Simulation summary

Mo2SSe3 (Pmn2_1, #31), Cl_Se center (site 1 of 3), substitution level 1/12 by PBE+D3(BJ) -> substitution energy 0.68 eV
rhombohedral BaTiO3, Rb_Ba center, -1.6% biaxial strain in the (0001) plane, 1/7 doping by vdW-DF-cx (remark: doubtful: it includes the strain energy of another functional's geometry) -> substitution energy 4.77 eV
GeSi7 (Pm, #6), As_Si center (site 1 of 7), substitution level 1/28 by LDA (remark: doubtful: it includes the strain energy of another functional's geometry) -> substitution energy 0.48 eV
CdZnTe2 (R3m, #160), I_Te center (next to 3 Cd and 1 Zn), substitution level 1/14 by PBE -> substitution energy 0.77 eV
LiBO2 (P2_1/c, #14), Cl_O center (4-fold site), substitution level 1/16 by r²SCAN -> substitution energy 5.02 eV
TiSiO4 (C2, #5), Ga_Si center, substitution level 1/6 by SevenNet-l3i5 (machine-learned potential) -> substitution energy 4.51 eV
Ti3Pd5 (P4/mmm, #123), Mg_Ti center (next to 10 Pd and 4 Ti), substitution level 1/12 by PBEsol -> substitution energy 0.77 eV
AlCu (R-3m, #166), Zn_Al center, substitution level 1/16 by PBE (remark: doubtful: it includes the strain energy of another functional's geometry) -> substitution energy 0.19 eV
SiGe (I-4m2, #119), Ga_Si center (next to 2 Ge and 2 Si), substitution level 1/15 by PBE (remark: doubtful: it includes the strain energy of another functional's geometry) -> substitution energy 0.43 eV
PdSe2 (Pa-3), Pt substituting for Pd, 1 in 8 by PBEsol -> substitution energy 0.17 eV
Mg4ZnO5 (R-3m, #166), Cl_O center (site 3 of 3), substitution level 1/20 by PBE -> substitution energy 5.33 eV
LiOH (P4/nmm), Mn substituting for Li, under -1% of biaxial strain in the (001) plane, 1 in 8 by PBE+D3(BJ) -> substitution energy 4.24 eV
HfSiC2 (Cm, #8), Al_Si center (site 1 of 4), substitution level 1/12 by AM05 (remark: doubtful: it includes the strain energy of another functional's geometry) -> substitution energy 0.82 eV
Mg3SSeTe (P3m1, #156), Cd_Mg center (next to 1 S and 3 Se), substitution level 1/12 by SCAN (remark: doubtful: it includes the strain energy of another functional's geometry) -> substitution energy 1.55 eV
La2CaSnO6 (R-3, #148), Bi_Sn center, substitution level 1/4 by SevenNet-l3i5 (machine-learned potential) -> substitution energy 2.72 eV
BaMgMnO3 (C2), Li substituting for Mg, 1 in 6 by PBE -> substitution energy 0.67 eV
TaSiC2 (P6_3mc, #186), In_Ta center, substitution level 1/8 by PBE -> substitution energy 1.71 eV
TiMoN2 (P-6m2, #187), C_N center, substitution level 1/18 by r²SCAN (remark: doubtful: it includes the strain energy of another functional's geometry) -> substitution energy 1.37 eV
ZnSiSb2 (R3m, #160), Ga_Zn center, substitution level 1/7 by PET-OMat-S (machine-learned potential) (remark: doubtful: it includes the strain energy of another functional's geometry) -> substitution energy -0.15 eV
ZrNCl, Se_Cl center in a sheet, substitution level 1/8 by PBEsol -> substitution energy 2.90 eV
ZnGeP2 (P-4m2, #115), S_P center, substitution level 1/16 by PET-MAD-S 1.6 (machine-learned potential) -> substitution energy -0.11 eV
NaCdP (P6_3mc, #186), In_Cd center, substitution level 1/8 by PBE (remark: doubtful: it includes the strain energy of another functional's geometry) -> substitution energy 0.38 eV
thenardite (Na2SO4), Pt_Na center, substitution level 1/8 by PET-OMat-S (machine-learned potential) -> substitution energy 6.04 eV
Mo4S4Se3Te (P3m1, #156), Ta_Mo center (site 1 of 4), substitution level 1/12 by PBE+D3(BJ) -> substitution energy -0.25 eV